First-principles data

hydroxylated m-ZrO2(-111) slab with 4.5 bridge-bonded OH per nm² of surface, Ru atom (bonded to 7 C) of intact adsorbed tricarbonyl(1,3-cyclohexadiene)ruthenium, coverage 0.75 × 10¹⁴ cm⁻² by HSE06 ΔSCF on r²SCAN+rVV10 geometries (remark: its lab check passed, but had no case like this; its calibration, in a metal, may not carry over; less sure for a transition metal in a compound) -> core-level Ru 3d5/2 binding energy (from the vacuum level of the adsorbate-free surface, calibrated to one measured line) 286.82 eV
adsorbate-free Ru(0001), surface Ru atom (bonded to 9 Ru, and to Ni of the adsorbate; level with the adsorbate-free surface's top heavy atom; one of 2 alike) beside intact adsorbed NiCp2, coverage 0.99 × 10¹⁴ cm⁻² by PBEsol ΔSCF on r²SCAN+rVV10 geometries (remark: its lab check passed, but had no case like this; partly dissociated, with a bond stretched by over 18%) -> core-level Ru 3d5/2 binding energy (from the Fermi level, calibrated to one measured line) 279.72 eV, core-level Ru 3d5/2 binding-energy shift (relative to the substrate's own line) -0.28 eV
RuAl(110) (clean surface), surface Ru atom (bonded to H, 6 Al and 4 Ru, and to C and Ru of the adsorbate; 0.2 Å above the adsorbate-free surface's top heavy atom) beside intact adsorbed (2,4-dimethylpentadienyl)(ethylcyclopentadienyl)ruthenium, coverage 1.00 × 10¹⁴ cm⁻² by r²SCAN ΔSCF on r²SCAN+rVV10 geometries (remark: its lab check passed, but had no case like this; partly dissociated, with a bond stretched by over 18%; its calibration, in a metal, may not carry over) -> core-level Ru 3d5/2 binding energy (from the Fermi level, calibrated to one measured line) 279.14 eV
amorphous InGaZnO4 with 6.9 OH per nm², Ru atom (in a molecule with no bond to the surface; bonded to 10 C) of intact adsorbed RuCp2, coverage 0.86 per nm² by PBEsol ΔSCF on r²SCAN+rVV10 geometries (remark: its lab check passed, but had no case like this; one small patch, and a learned potential made the glass; the surface is metastable, as it has a lower form; its calibration, in a metal, may not carry over; less sure for a transition metal in a compound) -> core-level Ru 3d5/2 binding energy (from the vacuum level of the adsorbate-free surface, calibrated to one measured line) 285.23 eV